{"compound": "Sn3Ta on amorphous SiO2", "method": "r2SCAN", "remark": "a learned potential made the glass", "eWF [eV]": 4.349, "work function of the separated electrode [eV]": 4.322, "W_sep (unrelaxed) [J m-2]": 0.066}
{"compound": "amorphous Hf0.8Si0.2O2 on Si", "method": "r2SCAN", "remark": "a learned potential made the glass; this method failed its lab check", "density of the insulating layer [g/cm³]": 7.285, "electronic contribution to the insulator's dielectric constant": 3.510}
{"compound": "ZrNi contact to AlN(000-1)", "method": "r2SCAN with HSE06 band edges", "remark": "this method failed its lab check", "n-type Schottky barrier [eV]": 2.18, "p-type Schottky barrier [eV]": 3.43}
{"compound": "Fe(110)/BaF2(110) interface", "method": "r2SCAN+rVV10", "minimum atom–atom distance between film and substrate [Å]": 2.14, "interfacial dipole [eV]": 3.00}
{"compound": "CoTc gate electrode on amorphous ZrO2", "method": "r2SCAN", "remark": "a learned potential made the glass; this method failed a lab check: effective work function on HfO₂", "eWF [eV]": 4.320}
{"compound": "Ta(110) coating on Pd-terminated PdCoO2(0001)", "method": "r2SCAN+rVV10", "film–substrate separation [Å]": 2.16}
{"compound": "hexagonal YSi2(10-11)/PtSb(10-10) interface", "method": "r2SCAN+rVV10", "work of separation [J m-2]": 1.37, "minimum atom–atom distance between film and substrate [Å]": 2.30, "contact potential V_c [eV]": -0.50}
{"compound": "Ba3Nb2O8(01-15)/K3P(10-11) stack", "method": "r2SCAN+rVV10 with HSE06 band edges", "valence-band offset (Ba3Nb2O8 minus K3P) [eV]": -3.95, "conduction-band offset (Ba3Nb2O8 minus K3P) [eV]": 1.36}